Calculated properties

| crystal | space group | method | result |
|---|---|---|---|
| HgTiO3 | R-3 | r²SCAN+U | ΔHf -2.11 eV atom⁻¹ |
| ScW4B | Cmcm, orthorhombic | DFT (r2SCAN) | net spin moment 0.00 μ_B/atom |
| CuFeInO4 | P2/m, monoclinic | r²SCAN+U | ρ_calc 6.05 g/cm^3; E_compound − E_competing phases 33 meV atom⁻¹ |
| KCo3Ru4O12 | Im-3, cubic | r²SCAN+U | bulk modulus B0 219 GPa |